DFT results

With r2SCAN+rVV10, we obtain for the magnesium scandium indium sulfide MgScInS4 (P2/c) a mean atomic volume of 21.9 Å^3/atom.
With DFT (r2SCAN), we obtain for TiNb3Al8 intermetallic (P4mm) a heat of formation of -0.44 eV atom⁻¹.
Calculations on the beryllium hafnium telluride BeHf8Te4 (I-42m) with r2SCAN+rVV10 yield a ρ_calc of 10.52 g cm⁻³, a cohesive energy Ec of 5.58 eV atom⁻¹ and a DOS at the Fermi level of 0.30 per eV per atom.
Calculations on the (0001) facet of indium tantalum sulfide In3Ta2S4 (R-3m) with vdW-DF3-opt2 yield a surface energy per unit area of 0.32 J m-2.